4H-SiC, Cd_Si, 4H polytype, charge 0, spin 1, on the hexagonal site of Si, about Cs symmetry, nucleus: C with 4 Si at 1.88 to 1.89 Å, 2.89 Å from the atom with the most spin by DD-PBE0 on HSE06 geometries => isotropic ¹³C hyperfine coupling constant 6.18 MHz, axial component b of the carbon-13 hyperfine tensor (A∥ = a + 2b) 2.71 MHz, net unpaired spin inside the atomic Voronoi polyhedron 0.049 electrons
C (Fd-3m), vanadium (V, which isn't a vacancy) on C's site, charge 0, spin 1/2, about D2d symmetry, nucleus: C with 4 C at 1.53 to 1.55 Å, 3.92 Å from the atom with the most spin, mean of 4 alike by PBEsol on HSE06 geometries (remark: not a gapped ground state in this method) => isotropic ¹³C hyperfine coupling constant -0.49 MHz, axial component b of the carbon-13 hyperfine tensor (A∥ = a + 2b) 0.21 MHz, net unpaired spin inside the atomic Voronoi polyhedron -0.001 electrons